According to RPBE on rescaled r2SCAN geometries, cleavage fracture on a (111) plane decorated with S_Cu substitutional defects in cubic Cu (Fm-3m) (18.09 S per nm² or 1 per primitive cell of the plane, neutral cell, cut between atomic planes 2.06 Å apart) (remark: not checked against measurements) has a rigid ΔW_sep per S atom (doped minus pure crystal) of -0.58 eV, a critical stress σc for rigid cleavage, estimated at the r²SCAN peak-stress opening of 7.28 GPa and a relative shift of the maximum traction from the pure-crystal value, estimated at the opening of maximum traction in r2SCAN of -58.0 %.
At the PBEsol on rescaled r2SCAN geometries level, cleavage fracture on a (100) plane decorated with S_Mo substitutional defects in cubic Mo (Im-3m) (2.52 S per nm² or 1 per 4 primitive cells of the plane, neutral cell, cut between atomic planes 1.58 Å apart) (remark: not checked against measurements; may be of another magnetic state) shows a rigid ΔW_sep per S atom (doped minus pure crystal) of -2.57 eV, a critical stress σc for rigid cleavage, estimated at the r²SCAN peak-stress opening of 38.4 GPa and a relative shift of the maximum traction from the pure-crystal value, estimated at the opening of maximum traction in r2SCAN of -9.1 %.